Computed values

When an adatom of F on free-standing monolayer GeS (puckered) is calculated with rev-vdW-DF2 (remark: not checked against measurements), the binding energy of the free neutral atom to the sheet (positive if bound) is 3.47 eV.

When the in-layer Mo interstitial in free-standing 2H Janus MoSSe monolayer is calculated with rev-vdW-DF2 (remark: the same atoms are lower as another defect; not checked against measurements), the binding energy of the free neutral atom to the sheet (positive if bound) is 2.36 eV.

We ran rev-vdW-DF2 on a single In atom adsorbed on a suspended 2H-MoS2 monolayer (remark: depends on the cell's size; a carrier spreads over the cell; not checked against measurements) and found that its binding energy of the free neutral atom to the sheet (positive if bound) is 1.37 eV.

When an adatom of Cu on free-standing monolayer h-BN is calculated with rev-vdW-DF2 (remark: not checked against measurements), the binding energy of the free neutral atom to the sheet (positive if bound) is 0.37 eV.

We ran r²SCAN+rVV10 on nickel interstitial embedded in the layer of an unsupported 1T-SnS2 monolayer (remark: the same atoms are lower as another defect; not checked against measurements) and found that its binding energy of the free neutral atom to the sheet (positive if bound) is 3.56 eV.

When a single In atom adsorbed on a suspended 2H-MoTe2 monolayer is calculated with r²SCAN+rVV10 (remark: not checked against measurements), the binding energy of the free neutral atom to the sheet (positive if bound) is 1.34 eV.

We ran hybrid DFT (HSE06) on free-standing InSe monolayer with an Hf adatom (remark: the same atoms are lower as another defect; not checked against measurements) and found that its binding energy of the free neutral atom to the sheet (positive if bound) is 4.09 eV.

We ran rev-vdW-DF2 on an adatom of O on free-standing monolayer WSe2 (2H) under 2% biaxial compression (remark: the same atoms are lower as another defect; not checked against measurements) and found that its binding energy of the free neutral atom to the sheet (positive if bound) is 2.68 eV.